| Formula | Case | Method | Remark | Result |
|---|---|---|---|---|
| gas-phase dissociative attachment (e + Ta(NH2)2 → NH2⁻ + Ta(NH2)) | - | PBE0-D3(BJ)//ωB97X-D3(BJ) | not checked against measurements | Eth (thermochemical, 0 K) 3.78 eV |
| (2×1) Si(100) with H on every dimer atom, one each | etch step (*Si)Si(OH)3 + H2O(g) + NH3(g) → *SiH + NH3(g) + Si(OH)4(g) (H2O breaking the last Si-Si back bond, with NH3 as the proton's relay; once the site has reacted with 2 H2O), 1.18 nm² cell | HSE06-D3(BJ)//r²SCAN+rVV10 | r2SCAN+rVV10 missed its lab check on barriers | Ea from the adsorbed state 0.66 eV; energy of the transition state relative to the isolated reactants -0.33 eV; energy barrier of the back reaction from the adsorbed products 1.25 eV; maximum energy climb along the path through desorption, from any state to a later one 0.70 eV |
| bare Ru(0001) | reaction Ru(chd)(CO)3 → Ru(chd)(CO)2* + CO* (Ru(chd)(CO)3 = tricarbonyl(1,3-cyclohexadiene)ruthenium) at a full inhibitor layer of ethanol (bound by EtOH → C2H5O* + ½ H2; 5.7 per nm²), 1.57 nm² cell, gas at 10 Pa | transition-state theory on optB88-vdW//r²SCAN+rVV10 | not checked against measurements; a spectator ligand has slipped on or left its metal; from a constrained structure, not a true saddle; the inhibitors move aside, over an unknown barrier; the top may be a constrained point on the way into the layer; with estimated vibrations | log10(k_rev/s⁻¹) at 250 °C -4.2 |
| N-on-O substitutional defect near the amorphous Al2O3/amorphous InGaZnO4 heterointerface | 2.7 Å into the amorphous InGaZnO4 from interface 2 | TASK | one site in one model; a metastable level in HSE06; the glass itself may hold the carrier; includes a wider rearrangement of the stack; the same calculation in HSE06 missed its lab check | Et − Ev (0/-1), a-InGaZnO4 0.61 eV |
| bond scission in CH3CH2CH2C* yielding CH3CH2CHC* + H* on hexagonal MoSi2(10-11) terminated by Si atoms | - | RPBE//rev-vdW-DF2 | not checked against measurements | ΔE of reaction with adsorbates at infinite separation -0.03 eV |
| monoclinic (P21/c) HfO2 with Pb on 9.38% of the cation sites and compensating vacancies on 4.69% of the O sites | stress-free, one quasi-random Hf29Pb3O61 cell | HSE06 on r²SCAN+rVV10 geometries | not checked against measurements | calculated bandgap energy (counting any defect levels) 3.90 eV |
| gaseous Hf(C6H10NO)2(NEt2)2 (C6H10NO has SMILES CN=C(C)C=C(C)[O-]) | from the crystal with space group C2/c, 2 formula units per primitive cell, hypothetical packing copied from the Zr analogue | r²SCAN on an unrelaxed geometry taken from a crystal | - | energy of the S = 1 state relative to the S = 0 state 272 kJ/mol |
| SiFI2_ads → SiFI_ads + I_ads step on the Ru/Si-terminated surface of CsCl-type RuSi(110) | - | r²SCAN+rVV10//rev-vdW-DF2 | not checked against measurements | ΔE of reaction with adsorbates at infinite separation 0.09 eV |